DFT results

Crystal  Symmetry  Case  expt.  Method  Remark  Result
(100)-oriented Cs1 Li2 Sb1 surface  Pmmn  4.8 Å thick layer  -  r2SCAN+SOC  -  ionization energy 2.7 eV
(100)-oriented Al1 Co2 Ti1 surface  Imm2  7.7 Å thick layer  -  PBEsol  -  surface energy 2.6 J/m²
beta′-MoO3  P21/c  -  MoO3 (orthorhombic, Pnma): formation enthalpy = -745.17 kJ/mol (298.15 K, combustion calorimetry)  BEEF-vdW  doubtful: it includes the strain energy of another functional's geometry  formation energy -2.0 eV per atom
(010)-oriented Ag1 Ba1 Bi1 Te3 surface  P21/m  4.5 Å thick layer  -  HLE16  -  calculated smallest direct gap 2.018 eV
(110)-oriented Ag4 Au4 Sn1 surface  I4/mmm  18.9 Å thick layer  -  r2SCAN+SOC  doubtful: it includes the strain energy of another functional's geometry  surface energy 1.1 J/m²
MnCoGe  P-62m  (10-10) surface, 5.3 Å film  -  r2SCAN  -  surface energy 1.7 J/m²
SrHfO3  Cmcm  Ca substituting for Sr (4-fold site), 1 in 8  undoped SrHfO3 (cubic perovskite, Pm-3m): band gap = 6.1 eV  r2SCAN+D3(BJ)  -  calculated widest gap near the Fermi level 4.620 eV; calculated gap between filled and empty levels 4.620 eV
Ta3Mo2Fe  P4/mmm  -  -  PBEsol  -  lattice constant a 3.155 Å; lattice constant c 9.379 Å; density 14.06 g/cm³; mean distance to the nearest neighbour 2.712 Å; shortest distance between two atoms 2.682 Å